LDA predicts that Mn2NAs [P-6m2] has a magnetic moment per atom of 0.6 μ_B/atom.

PBE predicts that OsMnVSc [F$\bar{4}$3m] (remark: doubtful) has a magnetic moment per atom of 0.2 μ_B/atom.

LDA predicts that Pd$_4$Fe$_2$GeSi [P4/mmm] (remark: not the ground state) has a magnetic moment per atom of 0.7 μ_B/atom.

HSE06 predicts that O'3-NiNaO$_2$ (remark: not the ground state) has a magnetic moment per atom of 0.0 μ_B/atom.

PBEsol gives Cu$_3$Fe [P4/mmm] a magnetic moment per atom of 0.0 μ_B/atom.

HSE06 predicts that CrZrNbN$_3$ [I4mm] (remark: not the ground state) has a magnetic moment per atom of 0.4 μ_B/atom.

PBE+D3(BJ) gives ReMoS2Se2 [P-6m2] a magnetic moment per atom of 0.1 μ_B/atom.

LDA predicts that Al$_2$AgCo [P4mm] has a magnetic moment per atom of 0.1 μ_B/atom.

PBE gives V$_3$ScAs$_5$ [P$\bar{6}$2m] (at 6 GPa) a magnetic moment per atom of 0.2 μ_B/atom.

HSE06 predicts that CrAgCs$_2$Cl$_6$ [P$\bar{3}$m1] (+2% [11$\bar{2}$0] uniaxial strain, lateral dimensions fixed) has a magnetic moment per atom of 0.3 μ_B/atom.

revPBE predicts that NiPtMnFe [Pmmm] (remark: not the ground state) has a magnetic moment per atom of 1.4 μ_B/atom.

r2SCAN gives IrCo$_3$ [Pmm2] a magnetic moment per atom of 1.5 μ_B/atom.